DFT results

TiZr7 [Immm]; MACE-MPA-0 (machine-learned potential) (remark: without LO-TO splitting); highest-frequency Γ mode without LO–TO splitting 140 cm^-1
Zr3TaC2N2 [R-3m]; PET-OMat-S (machine-learned potential); VRH shear modulus G 154.7 GPa; Young's modulus (Voigt–Reuss–Hill average) 384.2 GPa; C11 445.3 GPa; C12 134.6 GPa; C13 162.1 GPa; C33 421.9 GPa